DFT results

We ran PET-OMat-S (machine-learned potential) on a neutral Pt-on-Ge antisite (7-fold site) in Y2PtAl6Ge4 (R-3m) (52-atom cell, from the pure elements) and found that its E_f is -1.5 eV.

When neutral Ta_Cu in tetragonal Cu2Pt9Ta (P4/mmm, No. 123) (relative to the pure elements, supercell of 24 atoms) is calculated with DFT-HSE06 (remark: doubtful: it includes the strain energy of another functional's geometry), the E_f is -3.5 eV.